SevenNet-0 (machine-learned potential) gives CuMoNi₂ (space group #123) (remark: doubtful: it relaxed to a cell whose proportions differ from the given one's by over 8%) an average volume per atom of 12 Å3/atom.

PBEsol gives La2YNi (space group Pnma) an average volume per atom of 27 Å3/atom.

PBEsol predicts that Sb6S2Te7 (space group C2/m) has an average volume per atom of 30 Å3/atom.

PET-MAD-S 1.6 (machine-learned potential) gives Ba2Au6SiGe (space group P4mm) an average volume per atom of 23 Å3/atom.